Calculated properties

With rev-vdW-DF2//r2SCAN+rVV10, we obtain for the reaction C3H4F3S* → C3H4F3* + S* at a full inhibitor layer of CF3C2H4SH (bound by CF3C2H4SH → C3H4SF3* + ½ H2; 5.7 per nm²) on bare Ru(0001) (1.57 nm² cell) (remark: r2SCAN+rVV10 missed its lab check on layers' densities and losses) a barrier height of 0.82 eV.
With transition-state theory on rev-vdW-DF2//r2SCAN+rVV10, we obtain for the reaction O-H* + Ru(EtCp)(NC4H4) → O-Ru(EtCp)* + pyrrole (Ru(EtCp)(NC4H4) = (ethylcyclopentadienyl)(pyrrolyl)ruthenium) at a full inhibitor layer of (dimethylamino)trimethylsilane (bound by SiMe3(NMe2) + H* → SiC3H9* + C2H7N; 2.8 per nm²), less one molecule per cell, on a-SiO2 with a surface OH coverage of 4.1 per nm² (in-plane cell area 1.45 nm², pressure of the gas 10 Pa) (remark: not checked against measurements; one patch of a glass that a learned potential made; the slab has a lower form; with estimated vibrations) an Arrhenius activation energy for desorption of the gaseous product at 250 °C of 1.03 eV and a log10 k_des (k_des in s⁻¹) for the gaseous product at 250 °C of 7.8.